Simulation summary

In the lab, LiH (Fm-3m) shows an electronic permittivity of 3.6 (low temperature).
Q: What does revPBE give for B1 LiH?
A: The high-frequency relative permittivity is 4.18.

In the lab, ZnSiP2 (I-42d) shows an electronic permittivity of 9.68 (along c, 300 K, infrared reflectivity).
Q: What does revPBE give for chalcopyrite ZnSiP$_{2}$ in No. 122?
A: The high-frequency relative permittivity is 10.4.

Q: What does r²SCANh give for PrScO$_{3}$ in No. 62?
A: The high-frequency relative permittivity is 4.34.

Task: estimate the r²SCAN0 result for cubic BAs.
Answer: high-frequency relative permittivity 8.62

When CdTe (F-43m) is measured, the electronic permittivity is 7.21 (sphalerite).
Q: What does HSE06+D3 give for zinc-blende CdTe in F-43m?
A: The high-frequency relative permittivity is 7.01.

Task: estimate the PBEsol result for barite-type KClO$_{4}$.
Answer: high-frequency relative permittivity 2.26

Task: estimate the LDA result for hexagonal perovskite Ba$_{5}$Nb$_{4}$O$_{15}$.
Answer: high-frequency relative permittivity 5.18

Task: estimate the PBEsol result for LiBa4Ta3O12 in P63mc.
Answer: high-frequency relative permittivity 4.78

In experiments on BeO (P63mc), the electronic permittivity is 2.9 (from n squared).
Q: What does PBE+D3 give for wurtzite BeO in P63mc?
A: The high-frequency relative permittivity is 3.09.

Task: estimate the PBEsol result for SrGeO$_{3}$ in No. 221.
Answer: high-frequency relative permittivity 4.98

Task: estimate the PBEsol result for BaTi4O9 in Pmmn.
Answer: high-frequency relative permittivity 5.76

Measurements on PbTe (Fm-3m) find an electronic permittivity of 33 (cubic).
Q: What does HSE06 give for altaite (PbTe)?
A: The high-frequency relative permittivity is 21.7.

Q: What does PBE+D3 give for Ba$_{3}$Sr$_{2}$Ti$_{5}$O$_{15}$ in No. 12?
A: The high-frequency relative permittivity is 6.51.

Experiment gives Cr2O3 (R-3c) an electronic permittivity of 6.5 (from n squared).
Q: What does LDA give for Cr2O3 in R-3c?
A: The high-frequency relative permittivity is 16.1.

Task: estimate the HSE06 result for LiGdF4 in I41/a (on the r2SCAN+D4 structure) (remark: on the structure from r²SCAN+D4).
Answer: high-frequency relative permittivity 2.23

Experiment gives In2O3 (Ia-3) an electronic permittivity of 4.5.
Q: What does r²SCANh give for c-In$_{2}$O$_{3}$?
A: The high-frequency relative permittivity is 4.06.